When ZrN (Fm-3m) is measured, the shear modulus is 153 GPa (rock salt, average shear modulus), the Young's modulus is 510 GPa (fcc), the C11 is 471 GPa (rock salt) and the C12 is 88 GPa (rock salt).
Q: What does LDA give for rock-salt ZrN?
A: The mean density of states in a window of roughly ±0.2 eV centred on E_F is 0.319 states/eV per atom, the average band velocity magnitude at E_F is 10.53 10⁵ m/s, the Voigt–Reuss–Hill shear modulus is 170.4 GPa, the modulus of elasticity (Hill average) is 426.1 GPa, the stiffness matrix element C11 is 625.5 GPa and the stiffness matrix element C12 is 114.0 GPa.

Task: estimate the PBE result for LiMg2Pt in Fm-3m (biaxially strained by +2% in the (111) plane).
Answer: mean density of states in a window of roughly ±0.2 eV centred on E_F 0.372 states/eV per atom, average band velocity magnitude at E_F 8.113 10⁵ m/s, ΔE vs. the undeformed cell 6.450 meV atom⁻¹ and direction-averaged in-plane stress σ_ip (positive for tension) 3.063 GPa

Q: What does PBE give for TaMnRuAl in F-43m (biaxially strained by -1.5% in the (001) plane)?
A: The mean density of states in a window of roughly ±0.2 eV centred on E_F is 0.824 states/eV per atom, the average band velocity magnitude at E_F is 2.136 10⁵ m/s, the near-E_F spin polarization is -87.09 %, the maximum spin magnetic moment on a single atom is 0.939 Bohr magnetons, the ΔE vs. the undeformed cell is 7.310 meV atom⁻¹ and the direction-averaged in-plane stress σ_ip (positive for tension) is -5.568 GPa.

Q: What does PBEsol give for MoSi2-type Hf2Cu in I4/mmm (biaxially strained by -1.6% in the (001) plane)?
A: The mean density of states in a window of roughly ±0.2 eV centred on E_F is 0.507 states/eV per atom, the average band velocity magnitude at E_F is 4.226 10⁵ m/s, the ΔE vs. the undeformed cell is 5.207 meV atom⁻¹ and the direction-averaged in-plane stress σ_ip (positive for tension) is -2.967 GPa.

Task: estimate the PBE result for HfTiSi4 in Amm2.
Answer: mean density of states in a window of roughly ±0.2 eV centred on E_F 0.229 states/eV per atom

Q: What does GFN1-xTB (tight binding) give for NbWS4 in Cm (biaxially strained by +2.4% in the (100) plane)?
A: The mean density of states in a window of roughly ±0.2 eV centred on E_F is 0.816 states/eV per atom, the ΔE vs. the undeformed cell is 11.00 meV atom⁻¹ and the direction-averaged in-plane stress σ_ip (positive for tension) is 4.002 GPa.

Task: estimate the r²SCAN result for TiSiCSn in Pmn21.
Answer: mean density of states in a window of roughly ±0.2 eV centred on E_F 0.530 states/eV per atom

Q: What does r²SCAN give for ZrFePdSi2 in I-4m2?
A: The mean density of states in a window of roughly ±0.2 eV centred on E_F is 0.474 states/eV per atom.

Q: What does PBE give for SnGe3 in R3m (+2% uniaxial strain along [0001])?
A: The mean density of states in a window of roughly ±0.2 eV centred on E_F is 0.090 states/eV per atom, the ΔE vs. the undeformed cell is 3.268 meV atom⁻¹ and the σ_uniaxial (tensile > 0) is 1.923 GPa.

Task: estimate the PBEsol result for SrBi in Cmcm (P = 1.5 GPa).
Answer: mean density of states in a window of roughly ±0.2 eV centred on E_F 0.705 states/eV per atom and average band velocity magnitude at E_F 4.335 10⁵ m/s

Task: estimate the PBEsol result for TaNbW2Mo2 in Amm2 (+2% [010] uniaxial strain, lateral dimensions fixed).
Answer: mean density of states in a window of roughly ±0.2 eV centred on E_F 0.498 states/eV per atom, ΔE vs. the undeformed cell 7.580 meV atom⁻¹ and σ_uniaxial (tensile > 0) 7.445 GPa

Task: estimate the PBEsol result for MoSiC2 in R3m (biaxially strained by +2.4% in the (10-10) plane).
Answer: mean density of states in a window of roughly ±0.2 eV centred on E_F 0.419 states/eV per atom and average band velocity magnitude at E_F 2.924 10⁵ m/s

Q: What does revTPSS give for BaVSe3 in P63/mmc (NM calculation)?
A: The mean density of states in a window of roughly ±0.2 eV centred on E_F is 0.955 states/eV per atom.

Task: estimate the PBE result for Sb3InO4Se2 in Amm2 (P = 4 GPa).
Answer: mean density of states in a window of roughly ±0.2 eV centred on E_F 0.075 states/eV per atom

Task: estimate the r²SCAN result for RuNi in R-3m (biaxially strained by +2% in the (0001) plane).
Answer: mean density of states in a window of roughly ±0.2 eV centred on E_F 1.292 states/eV per atom

Q: What does LDA give for Ge2ZrNbO6 in Pmm2?
A: The mean density of states in a window of roughly ±0.2 eV centred on E_F is 0.221 states/eV per atom.

Task: estimate the r²SCAN result for WTiSi2 in Pmm2 (biaxially strained by -1% in the (001) plane).
Answer: mean density of states in a window of roughly ±0.2 eV centred on E_F 0.376 states/eV per atom, average band velocity magnitude at E_F 6.288 10⁵ m/s, ΔE vs. the undeformed cell 3.282 meV atom⁻¹ and direction-averaged in-plane stress σ_ip (positive for tension) -3.542 GPa

Task: estimate the PBE result for AuCoAs in P-62m (P = 2.5 GPa).
Answer: mean density of states in a window of roughly ±0.2 eV centred on E_F 0.967 states/eV per atom, near-E_F spin polarization -59.70 % and maximum spin magnetic moment on a single atom 0.996 Bohr magnetons

Task: estimate the PBE result for Hf2Ti3N5 in C2/m (-2.4% biaxial strain in the (001) plane).
Answer: mean density of states in a window of roughly ±0.2 eV centred on E_F 0.389 states/eV per atom

Task: estimate the PBEsol result for In3GaSe4 in Cmmm (-1.5% [001] uniaxial strain).
Answer: mean density of states in a window of roughly ±0.2 eV centred on E_F 0.395 states/eV per atom, ΔE vs. the undeformed cell 0.775 meV atom⁻¹ and σ_uniaxial (tensile > 0) -0.786 GPa

Task: estimate the LAK result for HfTi2IrSi4 in Pm (biaxially strained by +3% in the (001) plane).
Answer: mean density of states in a window of roughly ±0.2 eV centred on E_F 0.454 states/eV per atom

Q: What does PBEsol give for Sr2ZrRuO6 in P4/mmm (remark: not the ground state)?
A: The mean density of states in a window of roughly ±0.2 eV centred on E_F is 0.381 states/eV per atom, the near-E_F spin polarization is 6.92 % and the maximum spin magnetic moment on a single atom is 0.983 Bohr magnetons.

Q: What does PBEsol give for CdZrNi2In in Cmmm?
A: The mean density of states in a window of roughly ±0.2 eV centred on E_F is 0.600 states/eV per atom.

Task: estimate the PBE result for AgCd2FeTe4 in Cm (+2% biaxial strain in the (001) plane).
Answer: mean density of states in a window of roughly ±0.2 eV centred on E_F 0.567 states/eV per atom, near-E_F spin polarization -31.51 %, maximum spin magnetic moment on a single atom 3.256 Bohr magnetons, ΔE vs. the undeformed cell 3.301 meV atom⁻¹ and direction-averaged in-plane stress σ_ip (positive for tension) 0.855 GPa